Within RPBE//rev-vdW-DF2, the reaction SiH3N(CH3)2* → SiH2N(CH3)2* + H* on Si-terminated tetragonal WSi2(112) precovered with 4.0 N(CH3)2 per nm² (1.24 nm² cell) (remark: it binds differently on the clean surface) is found to have an E_TS(covered) − E_TS(clean), both relative to the gas phase of 2.30 eV. [Cd(C2O4)(OH)(H2O)3]⁻ in aqueous solution (octahedral, singlet, ligand bound by 2 carboxyl O; ligand, in any protonation state: oxalate) was studied in ωB97M-V/SMD//B3LYP-D4 with 12 explicit outer waters, where its total intrinsic atomic orbital (IAO) charge on the outer waters equals -0.20 e. Within optB88-vdW//rev-vdW-DF2, the reaction SiH2I2* → SiH2I* + I* on Si-terminated IrSi(011) (axes b < a < c) precovered with 8.9 Cl per nm² (1.57 nm² cell) (remark: the same calculation in rev-vdW-DF2 missed its lab check on clean surfaces' barriers; it may split as it lands; DFT didn't follow the whole path) is found to have an E_TS − E_IS, with the adsorbed reactant as initial state of 0.99 eV. An O atom (bonded to 2 In and 2 Zn; 2.66 Å from the defect) at an O vacancy (charge +2; the missing O was bonded to 1 In and 3 Zn; nearest metals Zn at 1.9 Å, Zn at 2.1 Å, In at 2.5 Å, Zn at 2.6 Å and Zn at 3.1 Å) in amorphous phase of In-Ga-Zn-O with 2:1:3 cation stoichiometry was studied in HSE06 on r2SCAN geometries (remark: such values missed their lab check; a learned potential made the glass), where its C_Q(¹⁷O) equals -2.25 MHz.